First-principles data

ωB97X-D3(BJ) gives gaseous RuO2Br2 (name: dibromodioxoruthenium) a Hirshfeld atomic charge of Ru of 0.72 e, a Hirshfeld charge on each O atom of -0.24 e and a Hirshfeld charge on each Br atom of -0.12 e.

r²SCAN-D4//PBE0-D3(BJ) gives the gas-phase reaction AlEt3 + NH3 → AlEt2(NH2) + C2H6 (remark: not checked against measurements) a ΔrH(298 K) of -112.7 kJ mol⁻¹.

LDA on rescaled PBEsol geometries predicts that the Ru (01-19) surface (space group P63/mmc, hexagonal) (unreconstructed (0001) vicinal) (remark: not checked against measurements) has an E_vac − E_F of 5.12 eV. When Ru (hexagonal close packed, P63/mmc) is measured, the work function is 4.71 eV.

PBEsol ΔSCF on r²SCAN+rVV10 geometries gives a C atom (in C2H5S; bonded to 2 H, C and S) of reacted EtSH (split into C2H5S (on Ga) and H (on N)) on bare GaN(10-10) (coverage 1.01 per nm²) (remark: not checked against measurements; other products may be lower) a core-level C 1s binding-energy shift (relative to C bonded to 2 H, C and S in gaseous EtSH) of -1.77 eV.

harmonic transition-state theory on optB88-vdW//rev-vdW-DF2 predicts that the reaction CCHCHCCHC* → CHCCHCHC* + C* on Rh(111) precovered with 6.0 O per nm² (1.01 nm² cell) (remark: the same calculation in rev-vdW-DF2 missed its lab check on clean surfaces' barriers; the layer rearranges into a higher form than its reference, and a lower one may exist) has a 200 °C forward rate constant, log10(k/s⁻¹) of -1.9, a 300 °C forward rate constant, log10(k/s⁻¹) of 0.7, a 400 °C forward rate constant, log10(k/s⁻¹) of 2.6 and a log10 of the site-normalized backward rate constant in s⁻¹ at unit coverages, 300 °C of 4.3.

r2SCAN predicts that an O vacancy (charge +1; the missing O was bonded to 2 In and 1 Ga; nearest metals Ga at 1.7 Å, In at 2.0 Å, In at 2.3 Å, Ga at 3.3 Å and Zn at 3.8 Å) in amorphous InGaZnO4 of low density (4.75 g/cm³) (remark: not checked against measurements; a learned potential made the glass; this form is never the stable one in HSE06) has an rms EPR linewidth ΔB_rms (whole pattern, In, Ga and H hyperfine structure) of 124.5 mT, a square root of the second central moment of the full EPR spectrum due to In, Ga and H hyperfine interactions without the nucleus contributing most of 39.5 mT and a spin PR (fraction of the ~170-atom supercell) of 0.066.

CCSD(T)//ωB97X-D3(BJ) gives the ionizing collision of an electron with a free RuF2Cl2 molecule producing RuF2Cl + Cl⁺ + 2e (remark: not checked against measurements; some of this molecule's thresholds have a large triples correction; a ground state's spin is unsure) a thermochemical reaction threshold ΔE(0 K) of 15.01 eV.

LC-ωPBE-D3(BJ)/SMD//B3LYP-D4 predicts that acid hydrolysis of the Sn–O bond in the SnO2 cluster model Sn(OH)3-OSn(OH)3 by aqueous H3O⁺ (hydrolytic pathway, 1 M etchant, 2 added explicit waters) (remark: this method missed its lab check; includes the metal's uptake of water; the metal may hold too few waters; forms with a further bridge, which can be much lower, were left out) has a Gibbs energy change ΔG for forming the prereaction complex from the separated reactants at 25 °C of -78.7 kJ mol⁻¹, a G(TS) − ΣG(isolated reactants) for Sn–O bond cleavage at 25 °C of -23.1 kJ mol⁻¹ and a Gibbs free energy of the product complex relative to the separated reactants at 25 °C of -33.7 kJ mol⁻¹.

CCSD(T)//ωB97X-D3(BJ) predicts that the reaction WH2F4(g) + e⁻ → WHF4⁺(g) + H(g) + 2e⁻ (remark: not checked against measurements) has a thermochemical reaction threshold ΔE(0 K) of 11.06 eV.

PBEsol predicts that polar orthorhombic (Pca21) HfO2 ((101) film at -1% biaxial strain, uniform polarization reversal with the polar and spacer layers swapping roles) (remark: not checked against measurements) has a polarization reversal barrier of 59.3 meV per formula unit and a spontaneous polarization P_s (half the switched charge along c) of 56.4 μC cm⁻².

r2SCAN gives C (space group Fd-3m, cubic) (sheared along [11-2] on (111), cell otherwise free to relax) a bond length d of the most stretched C–C pair at a shear strain of 17.5% of 1.613 Å, a bond length d of the most stretched C–C pair at a shear strain of 21% of 1.628 Å, a bond length d of the most stretched C–C pair at a shear strain of 24.5% of 1.644 Å, a bond length d of the most stretched C–C pair at a shear strain of 28% of 1.659 Å, a bond length d of the most stretched C–C pair at a shear strain of 31.5% of 1.693 Å and a bond length d of the most stretched C–C pair at a shear strain of 33.2% of 1.727 Å.

PBE0-D3(BJ)//ωB97X-D3(BJ) predicts that the Ir⁻ + NH2 channel in DEA to Ir(NH2) in the gas phase (remark: not checked against measurements) has a thermochemical reaction threshold ΔE(0 K) of 1.63 eV.

scalar-relativistic r²SCAN predicts that the isolated neutral K–Zn diatomic system (lowest-lying state found, unrestricted orbitals) has a ⟨S²⟩ at 1.1 Å of 0.76, a ⟨S²⟩ at 1.2 Å of 0.76, a ⟨S²⟩ at 1.3 Å of 0.76, a ⟨S²⟩ at 1.4 Å of 0.76, a ⟨S²⟩ at 1.5 Å of 0.76 and a ⟨S²⟩ at 1.6 Å of 0.76.

r²SCAN+rVV10 on rev-vdW-DF2 geometries gives an ordered monolayer of the thiol C12H26S (R-SH → RS* + ½ H2, R = dodecyl) on clean Pt(111) (5 × 10¹⁴ molecules/cm², 1 per cell) (remark: not checked against measurements) an average reaction energy per adsorbate (uncoated surface and gas as reference, negative = favourable) of -2.52 eV and a WF of the uncoated surface of 5.84 eV.

r²SCAN+rVV10 predicts that MoF6 adsorbed on amorphous Si2N2O with 1.7 NH2, 3.4 OH and 3.4 NH per nm² (1.18 nm² cell) (remark: includes a surface proton's move; one patch of a glass that a learned potential made; the slab has a lower form) has a supercell dipole moment change due to adsorption, positive when the positive end points to the vacuum of -0.70 e Å, a zero-point vibrational energy correction to E_ads of 0.11 eV and an entropy change on adsorption (harmonic approximation, 250 °C, 1 bar) of -202 J/(mol K).

harmonic transition-state theory on RPBE//rev-vdW-DF2 gives the surface step Si3H8* + F* ⟶ SiH3SiH2SiH2* + HF* on tetragonal WSi2(112) terminated by Si a log10(k_f/s⁻¹) at 200 °C, per site at unit coverages of -9.7, a log10(k_f/s⁻¹) at 300 °C, per site at unit coverages of -6.0, a log10(k_f/s⁻¹) at 400 °C, per site at unit coverages of -3.3 and a log10 of the site-normalized backward rate constant in s⁻¹ at unit coverages, 300 °C of 0.8.

r²SCAN+rVV10 predicts that one H2 molecule in sp²-bonded amorphous BN (at rest in the lowest-energy site of one cell, centered 3.05 Å from the nearest atom of the pristine glass, shortest contact H–B 2.97 Å) (remark: the glass is a bond-switching model; for the intact gas, which may also react with the glass) has a highest harmonic frequency of the guest (host atoms fixed) of 4330 1/cm, a 2nd highest guest harmonic frequency in the frozen-host approximation of 260 1/cm, a rigid-host harmonic frequency ω of guest mode 3 (in descending order of frequency) of 180 1/cm, a 4th highest harmonic normal-mode frequency of the gas species with the glass network fixed of 170 1/cm and a 5th highest harmonic normal-mode frequency of the gas species with the glass network fixed of 130 1/cm.

CCSD(T)//PBE0-D3(BJ) predicts that the gas-phase reaction S(OtBu)2 → S(OtBu) + OtBu (remark: not checked against measurements) has a bond strength as the dissociation enthalpy at T = 298 K of 274.0 kJ mol⁻¹.

ωB97M-V/SMD//B3LYP-D4 with no outer waters predicts that [Ru(H2O)6]^3+ + C5H7NO4^2- = [Ru(C5H8NO4)(OH)(H2O)3]^+ + 2 H2O (aqueous) (ligand, in any protonation state: L-glutamate) (remark: this method missed its lab check; the method's mean absolute error on like measurements is 8.1 log units) has a log10 of the stability constant at 25 °C of 39.4 and a standard Gibbs energy of reaction (Δ_rG°) at 25 °C of -224.8 kJ mol⁻¹.

r²SCAN+rVV10 predicts that the band of the Si-H stretch of SiH bonded to three Si (4 modes per cell) at the reacting site after the step Si-H* + MoO2Cl2 → Si-MoO2Cl* + HCl on hydrogen-terminated silicon (110) with one hydrogen atom on every surface atom (simulation cell of 1.3 nm²) (remark: not checked against measurements; this method's intensities are noisy on Si and Ge, and weak ones by twofold or more; the product may have lower forms) has an integrated IR absorption intensity per cell, polarised along the surface normal of 13 km/mol.

r2SCAN gives an O atom (bonded to 1 In and 2 Ga; 2.95 Å from the defect) at interstitial H (charge -1; as a hydroxyl; nearest metals Zn at 2.6 Å, Zn at 2.6 Å, Ga at 2.6 Å, Ga at 2.6 Å and In at 2.9 Å) in amorphous In-Ga-Zn oxide (In:Ga:Zn = 1:1:2) (remark: such values missed their lab check; a learned potential made the glass; metals trap two of the electrons, and in HSE06 such forms are almost never as stable as charge +1; includes a lasting rearrangement of the glass) a C_Q(¹⁷O) of 5.17 MHz and an EFG tensor asymmetry of 0.29.

transition-state theory on ωB97M-V//r²SCAN+rVV10 predicts that the reaction C2F3O2* + H* → CF3COOH at a full inhibitor layer of CF3COOH (bound by CF3COOH + OH* → C2O2F3* + H2O; 3.6 per nm²) on amorphous Al2O3 surface bearing 7.2 OH groups per nm² (supercell area of 1.11 nm²) (remark: r2SCAN+rVV10 missed its lab check on layers' densities and losses; one patch of a glass that a learned potential made; the slab has a lower form) has a forward Arrhenius activation energy at 250 °C of 0.81 eV, a log10(k_f/s⁻¹) at 250 °C of 5.4, a log10 of the backward rate constant (s⁻¹) at 250 °C of 11.7, an Arrhenius desorption energy E_des of the gaseous product, T = 250 °C of 0.83 eV and a log10 k_des (k_des in s⁻¹) for the gaseous product at 250 °C of 9.5.

RPBE on rescaled rev-vdW-DF2 geometries gives Cl ingress at the Si-terminated (111) face of NiSi2 (Cl at 2.0 at./nm², from its strongest binding site on the surface to its strongest within 2.58 Å below it) (remark: not checked against measurements; a lower route may have been missed; the saddle leads to a state with a displaced host atom) an overall energy barrier without zero-point correction of 5.97 eV.

HSE06 predicts that a pair made of hydrogen at an interstitial site and a silicon vacancy (H_i–V_Si) in zinc-blende Si0.5Ge0.5 (an ordered alloy, charge -1, spin 1, about C3v symmetry, nucleus: Si with 4 Ge at 2.40 to 2.41 Å, 6.19 Å from the atom with the most spin, mean of 6 alike) has a site spin magnetisation (Voronoi-cell integration) of 0.017 electrons, a site-projected net spin of s character (PAW sphere) of 0.001 electrons and a p contribution to the site's PAW-sphere spin magnetisation of 0.007 electrons.